Computed values

formula, symmetry, case, theory, cell volume per atom [A^3/atom]
Y0.767In0.233Te, Fm-3m, chemically disordered alloy, r2SCAN+rVV10, 30.3
Fe0.75Ni0.25CO3, R-3c, chemically disordered alloy, r2SCAN+U, 9.6